With r2SCAN, we obtain for a neutral Zn-site vacancy (V_Zn) (site 2 of 3) in ordered Mg0.5Zn0.5O in Pm (24-atom cell) a net spin moment of the cell of 2 μB and a largest spin moment on one atom of 0.459 μB. With mBJ, we obtain for a neutral native P interstitial (P_i) in ordered Al0.25In0.75P in P-43m (32-atom cell) a net spin moment of the cell of 1 μB and a largest spin moment on one atom of 0.281 μB. With PBE, we obtain for Ti substituting for Y in YLuO3 in P3m1 (1 in 6) (remark: doubtful) a net spin moment of the cell of 0.997 μB. Calculations on neutral antisite W on the Se sublattice (W_Se) (site 2 of 6) in ordered W0.25Mo0.75Se1.5Te0.5 in P3m1 (36-atom cell) with rev-vdW-DF2 (remark: doubtful: the moment doesn't fit the electron count, so bands are partly filled on this k-mesh) yield a net spin moment of the cell of 1.25 μB and a largest spin moment on one atom of 0.545 μB. With PBE, we obtain for a neutral In interstitial in In5GaP6 in P3m1 (36-atom cell) (remark: doubtful) a net spin moment of the cell of 0.000 μB and a largest spin moment on one atom of 0.000 μB. With r2SCAN, we obtain for F replacing O (F_O) (site 3 of 10) in YScSiO5 in C2 (1 in 20) a net spin moment of the cell of 1 μB and a largest spin moment on one atom of 0.271 μB. Calculations on Cd replacing Ti (Cd_Ti) in α-TiCl3 (12.5% Cd) with HSE03 yield a net spin moment of the cell of 6 μB and a largest spin moment on one atom of 0.756 μB. With r²SCAN+D4, we obtain for a neutral Cl-site vacancy (V_Cl) (21-fold site) in Ba2BiSbO4Cl2 in Amm2 (30-atom cell) a net spin moment of the cell of 1 μB and a largest spin moment on one atom of 0.017 μB. With PBEsol, we obtain for a neutral In-site vacancy (V_In) in Cu3In2AlO6 in C2/m (36-atom cell) (remark: doubtful) a net spin moment of the cell of 3 μB. Calculations on B replacing Si (B_Si) in GeSiN2O in P21 (16.7% B) with PBE yield a net spin moment of the cell of 1 μB and a largest spin moment on one atom of 0.253 μB. With PBE, we obtain for N substituting for O (site 2 of 3) in GeSi3O8 in C2/m (12.5% N) a net spin moment of the cell of 1 μB and a largest spin moment on one atom of 0.582 μB. With PBEsol, we obtain for Bi substituting for Ti in Sr3HfTi2O9 in Cmmm (1 in 4) a net spin moment of the cell of 0.985 μB and a largest spin moment on one atom of 0.198 μB. With LDA, we obtain for Sc replacing W (Sc_W) in a sheet of WTe2 (1 in 12) (remark: doubtful) a net spin moment of the cell of 0.392 μB and a largest spin moment on one atom of 0.028 μB. With PBEsol, we obtain for a neutral As-site vacancy (V_As) (site 2 of 5) in ordered Ga0.2Al0.8As in Cm (30-atom cell) (remark: doubtful: the moment doesn't fit the electron count, so bands are partly filled on this k-mesh) a net spin moment of the cell of 0.707 μB and a largest spin moment on one atom of 0.046 μB. Calculations on a neutral Si vacancy (site 2 of 2) in GeSi5N8 in I-4 (56-atom cell) with r2SCAN yield a net spin moment of the cell of 4 μB and a largest spin moment on one atom of 0.452 μB. With AM05, we obtain for a neutral P-on-S antisite in Li3PS4 in I-42m (32-atom cell) a net spin moment of the cell of 0.998 μB and a largest spin moment on one atom of 0.307 μB. With RPBE, we obtain for a neutral Si vacancy in Ge3Si3N8 in P-6 (28-atom cell) (remark: doubtful: the moment doesn't fit the electron count, so bands are partly filled on this k-mesh) a net spin moment of the cell of 3.536 μB and a largest spin moment on one atom of 0.940 μB. Calculations on a neutral O-site vacancy (V_O) (5-fold site) in KLiMnO2 in C2/m (30-atom cell) with r2SCAN (remark: doubtful) yield a net spin moment of the cell of 30 μB. Calculations on As replacing S (As_S) in HfSnSSe3 in P3m1 (1 in 4) with r²SCAN+rVV10 (remark: doubtful: the moment doesn't fit the electron count, so bands are partly filled on this k-mesh) yield a net spin moment of the cell of 0.889 μB and a largest spin moment on one atom of 0.166 μB. Calculations on Sb replacing Mo (Sb_Mo) in ordered W0.5Mo0.5S2 in P-6m2 (under +2% of biaxial strain in the (0001) plane, 1 in 4) with LDA (remark: doubtful) yield a net spin moment of the cell of 0.400 μB and a largest spin moment on one atom of 0.075 μB. With optB88-vdW, we obtain for C substituting for N in gamma-Si3N4 in Fd-3m (3.12% C) a net spin moment of the cell of 1 μB and a largest spin moment on one atom of 0.427 μB. With r2SCAN, we obtain for C replacing N (C_N) (site 1 of 6) in In2AlN3 in P3m1 (16.7% C) (remark: doubtful) a net spin moment of the cell of 0.323 μB and a largest spin moment on one atom of 0.169 μB. With TPSS, we obtain for Br replacing S (Br_S) in wurtzite CdS (25% Br) (remark: doubtful) a net spin moment of the cell of 0.204 μB and a largest spin moment on one atom of 0.038 μB. Calculations on a neutral N-site vacancy (V_N) (site 5 of 8) in GeSi2N4 in Pm (28-atom cell) with PBEsol (remark: doubtful) yield a net spin moment of the cell of 0.397 μB and a largest spin moment on one atom of 0.086 μB. With PBEsol, we obtain for a neutral P-site vacancy (V_P) in ordered AlP0.5As0.5 in R3m (28-atom cell) a net spin moment of the cell of 1 μB and a largest spin moment on one atom of 0.055 μB. With LDA, we obtain for C substituting for N (next to 3 Al) in Al3V3N8 in R3 (6.25% C) (remark: doubtful: the moment doesn't fit the electron count, so bands are partly filled on this k-mesh) a net spin moment of the cell of 0.852 μB and a largest spin moment on one atom of 0.207 μB. Calculations on neutral antisite Sn on the Cu sublattice (Sn_Cu) in CuAlSnO4 in Imma (28-atom cell) with PBE yield a net spin moment of the cell of 0.000 μB and a largest spin moment on one atom of 0.000 μB. With optB88-vdW, we obtain for Fe replacing W (Fe_W) in ordered W0.5Mo0.5Se1.5Te0.5 in P3m1 (1 in 4) a net spin moment of the cell of 2 μB and a largest spin moment on one atom of 1.977 μB. Calculations on vanadium replacing Ti in ordered Zr0.5Ti0.5O2 in P21 (1 in 4) with LAK yield a net spin moment of the cell of 1 μB and a largest spin moment on one atom of 1.023 μB. With LDA, we obtain for a neutral In-site vacancy (V_In) in ScInAl2O6 in R3 (40-atom cell) a net spin moment of the cell of 3 μB and a largest spin moment on one atom of 0.462 μB. With r2SCAN, we obtain for Sn substituting for Sb in SbNbO4 in Pna21 (12.5% Sn) a net spin moment of the cell of 1 μB. Calculations on a neutral N vacancy (3-fold site) in LiGe2N3 in Cmc21 (36-atom cell) with r2SCAN yield a net spin moment of the cell of 1 μB and a largest spin moment on one atom of 0.120 μB.